DFT results

B7NP6 in I-4m2, no. 119, +1.5% biaxial strain in the (001) plane by r2SCAN-L => computed minimum direct band gap 0.776 eV
Ga2TeSe2 in P1, +1.2% biaxial strain in the (001) plane by DFT-PBEsol => computed minimum direct band gap 1.041 eV
In2BP2As in Cm, no. 8 by hybrid DFT (HSE06) => computed minimum direct band gap 0.909 eV
MgIn2Se2Te2 in C2, no. 5 by DD-r2SCANH => computed minimum direct band gap 2.293 eV